First-principles data

At the LAK on r2SCAN geometries level, an O atom (bonded to 1 Ga and 2 Zn; 3.52 Å from the defect) at interstitial H (charge +1; as a hydroxyl; nearest metals Zn at 2.5 Å, In at 2.7 Å, Ga at 3.2 Å, Ga at 3.4 Å and Zn at 3.5 Å) in low-density a-InGaZnO4 (ρ = 5.24 g/cm³) (remark: such values missed their lab check; a learned potential made the glass) shows a ¹⁷O quadrupole coupling constant (C_Q) of 4.98 MHz.